DFT results

GGA-PBEsol gives Nd2CoO4 [I4/mmm] a volume of 12.5 Å³ per atom. SevenNet-l3i5 (machine-learned potential) predicts that ScMn2P2 [I4/mmm, No. 139] (remark: doubtful: it relaxed to a cell whose proportions differ from the given one's by over 8%) has a bulk modulus of 152 GPa. r²SCAN gives Zr2Fe2GeSb [I-42d] (no spin) a lattice constant a of 6.018 Å, a lattice constant c of 11.96 Å, a density of 7.492 g/cm³ and a mean distance to the nearest neighbour of 2.564 Å. r2SCAN+rVV10 predicts that Li3MoO3F3 [R3] has a calculated smallest direct gap of 4.725 eV. r²SCAN gives Cd5Mg2Te7 [R3m] (-1.6% uniaxial strain along [0001]) a hole mass (harmonic mean over directions) of 0.293 m_e, an energy relative to the unstrained cell of 1.491 meV/atom and a uniaxial stress, positive in tension of -0.791 GPa. PET-OMat-S (machine-learned potential) gives TiMnAu4Zn2 [P4/mmm, No. 123] (remark: without LO-TO splitting) a highest zone-center phonon frequency of 207 cm⁻¹. GGA-PBEsol predicts that UAuCu4 [F-43m, No. 216] (remark: not the ground state) has a spin polarisation near the Fermi level of 80.28 %. HSE06+D3 gives Al2SnI6 [R3, No. 146] a calculated smallest direct gap of 2.958 eV.